Compound; Method; Remark; Theoretical band gap of the dielectric [eV]
PYO₄ on an InGaAs₂ substrate; dielectric-dependent PBE0; "a learned potential made the glass; this method failed its lab check"; 8.072
amorphous Al0.9Zn0.1O1.24N0.14 on 4H-SiC; dielectric-dependent PBE0; a learned potential made the glass; 6.019
amorphous Y0.8Ta0.2O1.03N0.44 on 4H-SiC; dielectric-dependent PBE0; a learned potential made the glass; 4.228
amorphous Nb1O1.82N0.45 on GaN; dielectric-dependent PBE0; a learned potential made the glass; 3.741
Ti₀.₇Al₀.₃O₁.₈₅ on a GaN substrate; dielectric-dependent PBE0; a learned potential made the glass; 5.290
SmO₁.₀₉N₀.₂₇ on a monolayer MoSe₂ substrate; dielectric-dependent PBE0; "a learned potential made the glass; this method failed its lab check; 4f levels left out"; 3.402
amorphous NbSmO4 on Ge; dielectric-dependent PBE0; "a learned potential made the glass; this method failed its lab check; 4f levels left out"; 5.442
Y₀.₈Zr₀.₂O₁.₆ on a GaN substrate; dielectric-dependent PBE0; a learned potential made the glass; 5.606
In₀.₆Zn₀.₄O₁.₃ on a GaN substrate; dielectric-dependent PBE0; a learned potential made the glass; 2.326
amorphous Sc1O0.91N0.39 on monolayer WSe2; dielectric-dependent PBE0; "a learned potential made the glass; this method failed its lab check"; 3.968
AlLuO₃ on a SiGe substrate; dielectric-dependent PBE0; "a learned potential made the glass; this method failed its lab check"; 6.397
Hf₀.₈Be₀.₂O₁.₁N₀.₄₇ on a Si substrate; dielectric-dependent PBE0; "a learned potential made the glass; this method failed its lab check"; 4.296